Computed values

At the PBEsol level, In₃GaSb₃N in Pm shows an average bond length from N to its 4 closest atoms of 2.208 Å and an average bond length from Sb to its 4 closest atoms of 2.777 Å.
At the PBEsol level, Al2InGa3As2N4 in P1 shows an average bond length from N to its 4 closest atoms of 2.001 Å.
According to r2SCAN, AlIn₅PNAs₃Sb in P1 has an average bond length from N to its 4 closest atoms of 2.212 Å.
At the PBE level, Nb₄C₃N₂ in C2/m shows an average bond length from N to its 4 closest atoms of 2.133 Å and an average bond length from C to its 4 closest atoms of 2.178 Å.